Calculations on an N vacancy close to the interface between SiO2 and the underlying Si3N4 (within a-Si3N4, 5.0 Å beyond interface 2, first shell of 3 Si) with HSE06 hybrid DFT (remark: one site in one model; a metastable level; this method missed its lab check; includes rebonding) yield a vertical level above valence band of amorphous Si3N4 (charge +1 to 0) of 4.26 eV, a relaxation energy after the vertical transition (charge +1 to 0) of 2.24 eV, a vertical level above valence band of amorphous Si3N4 (charge 0 to +1) of 0.18 eV, a relaxation energy after the vertical transition (charge 0 to +1) of 1.84 eV and a mass-weighted displacement ΔQ between the charge states (+1/0) of 4.8 amu^½ Å.